DFT results

ScBiGa2O6 in R3 | MACE-MPA-0 (machine-learned potential) | bulk modulus 133 GPa
InAlS3 in Cm, No. 8, free-standing 2D crystal, 2-layer | revPBE+D3(BJ) (remark: doubtful) | valence band maximum below the vacuum level 6.45 eV
CdHgTe2 in R3m, Ga substituting for Hg, 1 in 7 | LAK (remark: doubtful: it includes the strain energy of another functional's geometry) | substitution energy -0.50 eV
TaW3 in Cmmm, No. 65 | EAM (force field) | G_VRH 128.2 GPa | Hill-averaged Young's modulus 333.2 GPa | Voigt-Reuss-Hill Poisson ratio ν_VRH 0.299 | longitudinal sound speed in the polycrystalline material 4.897 km s⁻¹ | transverse acoustic velocity v_T in polycrystalline form 2.621 km s⁻¹ | Θ_D (elastic) 343.8 K
GeO2 in P43212, No. 96 | HSE06@PBE | theoretical widest band gap in the vicinity of the Fermi level 4.911 eV | theoretical gap between the highest occupied and lowest unoccupied levels 4.911 eV [expt.: GeO2 (rutile, P42/mnm): band gap = 4.68 eV]
InGaAl2Sb4 in Cm, No. 8, (010) facet, 4.4-Å-thick slab | r²SCAN (remark: doubtful: it includes the strain energy of another functional's geometry) | surface energy per unit area 0.47 J/m²
Th2SbN2 in I4/mmm, neutral Sb vacancy, under -2% of biaxial strain in the (001) plane, 25-atom cell, from the pure elements | GGA-PBEsol | E_f 1.27 eV
TaW2MoN4 in P-3m1, No. 164 | rVV10 | DOS within ~0.4 eV of E_F 0.425 states/eV per atom
CdZrN2 in R-3m, No. 166 | GGA-PBE | electron effective mass m* 0.84 m_e
Sr4SSe3 in R-3m, No. 166, (10-10) facet, 3.8-Å-thick slab | GGA-PBEsol | average nearest-neighbor distance 2.819 angstrom | film thickness measured between the outermost atomic centers 8.317 angstrom | minimum nearest-neighbour distance 2.757 angstrom
Zr5CN4 in C2/m, No. 12, neutral vacant Zr site (Va_Zr) (next to 6 N), 30 atoms per supercell, pure elements as reference | SevenNet-0 (machine-learned potential) | E_f 3.19 eV
Nb2AsP in P1, Hf substituting for Nb (site 2 of 4), 1 in 12 | PET-OMAD-S (machine-learned potential) | substitution energy -0.45 eV